Computed values

An In atom (bonded to 6 O; 3.46 Å from the defect) at an O vacancy holding one H (charge +1; as H on metal; the missing O was bonded to 4 In; nearest metals In at 2.0 Å, In at 2.3 Å, In at 2.5 Å, In at 2.9 Å and Zn at 3.4 Å) in a-InZnO (In:Zn = 5:1) was studied in HSE06 on r2SCAN geometries (remark: such values missed their lab check, which had only other elements; a learned potential made the glass), where its ¹¹⁵In quadrupolar coupling constant C_Q equals -141 MHz.